## non-crystalline InGaZnO4, In atom (bonded to 5 O; 3.55 Å from the defect) at interstitial H (charge -1; as a hydroxyl; nearest metals Zn at 2.3 Å, Ga at 2.3 Å, In at 2.6 Å, Ga at 2.7 Å and Ga at 3.2 Å)
DFT-r2SCAN results
remark: not checked against measurements; a learned potential made the glass; it may ionize in a larger cell; metals trap two of the electrons, and in HSE06 such forms are almost never as stable as charge +1; includes a lasting rearrangement of the glass; without the cell's charged background, about 0.2 eV higher per unit of positive charge; with the core hole its sign may differ
initial-state In 1s binding-energy shift (relative to its element's mean in the defect-free film): 0.14 eV
initial-state In 1s binding-energy shift (relative to the same atom without the defect): -0.25 eV